First-principles data

MoCrSb₄ in P2/m | PBEsol | theoretical band gap: 0.00 eV
Sm₄FeCd in F4̄3m | PBE | ΔHf: -0.10 eV atom⁻¹
body-centered cubic Ag | PBE | D_calc: 9.955 g cm⁻³ | ⟨dNN⟩: 2.859 Å | cell length a: 3.302 Å | average distance from the Ag site to its 8 nearest neighbors: 2.859 Å [measured: Ag (Fm-3m): density = 10.49 g/cm³ (at STP)]
TiCo in P6̄m2 | LDA | volume: 12.5 Å³/atom
SnSi₅Ge₆ in Pmm2 | GLLB-SC | electron effective mass m*: 0.27 mₑ
HfSiGe2O8 in P-1 | PBE | D_calc: 6.625 g cm⁻³ | ⟨dNN⟩: 1.865 Å | cell length a: 4.525 Å | b: 5.374 Å | lattice parameter c: 5.374 Å | average distance from the Hf site to its 6 nearest neighbors: 2.059 Å
Zn₆S₃Se₂Te in P4/mmm | SevenNet-l3i5 (machine-learned potential) | ΔHf: -0.37 eV atom⁻¹
cubic AlP, under uniaxial strain of -1.5% in the [110] direction | GFN1-xTB (tight binding) | E(ε) − E(0): 1.554 meV atom⁻¹ | longitudinal stress in uniaxial tension (+) or compression (−): -1.574 GPa
Sn₂GeSe₃ in P3̄m1, +3% (101̄0) biaxial strain | PBEsol | volume: 25.4 Å³/atom
ordered GeS₀.₂₅Se₁.₇₅ in C2 | r²SCAN | volume: 27.7 Å³/atom
MnFe₃ in C2/m | PET-OMat-S (machine-learned potential) (remark: doubtful) | ΔHf: 0.08 eV atom⁻¹
MoSnS4, sheet, on the lattice of VSnS4 | LDA | average DOS within approximately ±0.2 eV of the Fermi level: 0.434 states/eV per atom